Simulation summary

With r²SCAN, we obtain for the neutral point defect La_Ti in LaTi₂Rh₂ (I4/mmm, #139) (relative to the pure elements, supercell of 25 atoms) a formation energy of 1.40 eV. With MS1, we obtain for the neutral point defect v_Al in GaAlBN₃ (P2₁, #4) (relative to the pure elements, supercell of 36 atoms) (remark: doubtful: it includes the strain energy of another functional's geometry) a formation energy of 7.30 eV.